Computed values

Tl4Hf3O12 (P-1) was studied in r2SCAN meta-GGA, where its volume equals 13.2 Å³ per atom.

Within r2SCAN meta-GGA, a (201)-oriented V2Ga5 surface (P4/mbm) is found to have a work function of 4.34 eV.

a (100)-oriented BaSr2TiO5 surface (P4/ncc) was studied in RPBE (remark: relaxed again to a volume 9% larger than its try's), where its adsorption energy of H by RPBE equals -0.39 eV.

Mo3Ni20B6 (C2/m) was studied in r2SCAN meta-GGA, where its energy of formation equals -0.15 eV per atom.

LiCd2GaO4 (Pc) was studied in r2SCAN meta-GGA, where its net moment equals 0.00 μB per atom.

Within r2SCAN meta-GGA, a (01-1)-oriented Na3CuAl4O8 surface (P1) is found to have a surface energy of 1.30 J/m².

Within G0W0 with spin-orbit coupling, Li2ZnF4 (Fd-3m) is found to have a calculated band gap of 10.05 eV.

Within r2SCAN meta-GGA, a (11-20)-oriented Y3Pt4 surface (R-3) is found to have a surface energy of 1.29 J/m².

CsLi2BaPt2 (P4/nmm) was studied in r²SCAN+rVV10, where its calculated band gap equals 0.00 eV.

Within r²SCAN+rVV10, W6MoSe6S8 (R3) is found to have a net moment of 0.00 μB per atom.

Within r²SCAN+rVV10, a (110)-oriented Cd6GeTe8 surface (F-43m) is found to have an ionization potential of 5.18 eV.

Sr2Mg12Mn4Rh9Pd8 (P-3m1) (orbitals: Mg Mn Pd Rh Sr) was studied in r²SCAN+rVV10, where its share of Mg s in the states at a free layer's Fermi level equals 10 %, its share of Mn s in the states at a free layer's Fermi level equals 3 %, its share of Mn d in the states at a free layer's Fermi level equals 8 %, its share of Pd s in the states at a free layer's Fermi level equals 7 %, its share of Pd d in the states at a free layer's Fermi level equals 6 % and its share of Rh s in the states at a free layer's Fermi level equals 6 %.